Calculated properties

Compound & Symmetry & System & Method & Remark & Result \\
\hline
Mg2C3 & C2/m & interstitial Fe & r²SCAN & - & E$_{bind}$ (single Fe interstitial) -3.80 eV; ΔV$_{rel}$(Fe_i) 20.5 Å^3; change in total magnetic moment of the cell on adding one Fe atom 0.00 μ_B \\
MoSc$_{3}$N$_{4}$ & P2/c & Fe at an interstitial site & r²SCAN & may include the filling of a band, with the framework broken & E$_{bind}$ (single Fe interstitial) -4.83 eV \\
AlInO$_{2}$ & R$\bar{3}$m & Fe at an interstitial site & r²SCAN & may include the filling of a band & E$_{bind}$ (single Fe interstitial) -2.78 eV \\
Al2GeO5 & Pnnm & interstitial Fe & r²SCAN & with one Ge atom pushed out of its site, with the framework broken & E$_{bind}$ (single Fe interstitial) -2.75 eV \\
GdGaO$_{3}$ (gadolinium orthogallate) & Pnma & Fe at an interstitial site & r²SCAN & with the framework broken & E$_{bind}$ (single Fe interstitial) -5.50 eV \\
Pd$_{6}$Sr$_{2}$Ge & C2/m & Fe at an interstitial site & r²SCAN & with the framework broken & E$_{bind}$ (single Fe interstitial) -2.15 eV \\
Sc$_{4}$C$_{3}$ & I$\bar{4}$3d & Fe at an interstitial site & r²SCAN & with the framework broken & E$_{bind}$ (single Fe interstitial) -3.88 eV \\
wurtzite InN & P63mc & interstitial Fe & r²SCAN & - & E$_{bind}$ (single Fe interstitial) -3.24 eV; ΔV$_{rel}$(Fe_i) 17.6 Å^3; change in total magnetic moment of the cell on adding one Fe atom 3.03 μ_B \\